vdW-DF2 gives CsNdO2 (R-3m) (P = 8 GPa) (remark: doubtful: the cell isn't fully relaxed) a highest spin magnetic moment among all atomic sites of 2.846 μB. LDA predicts that ordered Cd0.6Hg0.4S0.8Te0.2 (Imm2) (P = 4 GPa) has a volume per atom of 24.7 A^3/atom. LDA predicts that La2PdCuGe2 (P-6m2) (ε = +2.4% along [1-100], all other strain components zero) has a density of electronic states g(E) within roughly 0.2 eV on either side of the Fermi level of 0.661 states/eV per atom. SevenNet-0 (machine-learned potential) predicts that Rb2YScSe2S2 (P2/m) has a G_VRH of 21.85 GPa, a Young's modulus (Voigt–Reuss–Hill average) of 55.52 GPa, a highest Γ-point phonon frequency of the simulation cell of 242.7 cm⁻¹, a mixing enthalpy with respect to P2/m Rb2YScSe4 and P2/m Rb2YScS4 of 5.298 meV/atom, an isotropic Poisson ratio (VRH) of 0.271 and a polycrystalline longitudinal elastic wave velocity vl of 4.230 km s⁻¹. r2SCAN gives ordered Mg0.5Cd0.5Se (P4/mmm) (remark: without LO-TO splitting) a highest phonon wavenumber at q = 0 (without LO–TO splitting) of 176 cm⁻¹. EV93 predicts that Ga2Ge2O7 (C2/m) has a directional harmonic mean hole mass ⟨1/mh*⟩⁻¹ of 1.972 m_0. PET-OMat-S (machine-learned potential) gives HfTiMoZn (F-43m) an incompressibility of 136 GPa. LDA predicts that SrBeSbH (P3m1) (uniaxial strain ε = +1.5% along [0001]) has a lowest zone-centre optic mode frequency (negative when imaginary) of 127.4 cm⁻¹.